Computed values

We ran CCSD(T)//PBE0-D3(BJ) on the gas-phase reaction Pt(mmp)2 → Pt(mmp) + mmp (mmp: 1-methoxy-2-methyl-2-propoxo) (remark: not checked against measurements) and found that its bond strength as the dissociation enthalpy at T = 298 K is 434.0 kJ/mol.